Simulation summary

Formula & Case & Functional & Remark & Result \\
\hline
the reaction Ru(acac)2(CO)2* → Ru(CH3C(O)CHC(CH2)O)(acac)(CO)2* + H* on Ru(0001) precovered with 3.8 NH per nm² & 1.59 nm² cell, acac: acetylacetonate & harmonic transition-state theory on rev-vdW-DF2 & this method missed its lab check on clean surfaces' barriers; may be too fast, as any rise to the separated fragments isn't counted & log10 of the forward rate constant in s⁻¹ (200 °C) 13.0; log10 of the forward rate constant in s⁻¹ (300 °C) 13.1; log10 of the forward rate constant in s⁻¹ (400 °C) 13.1 \\
reaction Ir(EtCp)(cod)* + O* → Ir(cod)* + cyclo[C(CH2CH3)(O)CHCHCHCH]* on Ir(211) & cod: 1,5-cyclooctadiene & harmonic transition-state theory on optB88-vdW//rev-vdW-DF2 & the same calculation in rev-vdW-DF2 missed its lab check on barriers; an adsorbate's ring lies on the surface, and has nearly left its metal; the saddle is only one stage's, and another may be higher; the barrier may be far too high, as the path may not begin at the reactant's lowest pose; DFT didn't follow the whole path & log10 of the forward rate constant in s⁻¹ (200 °C, per site at unit coverages) -6.8; log10 of the forward rate constant in s⁻¹ (300 °C, per site at unit coverages) -3.3; log10 of the forward rate constant in s⁻¹ (400 °C, per site at unit coverages) -0.9 \\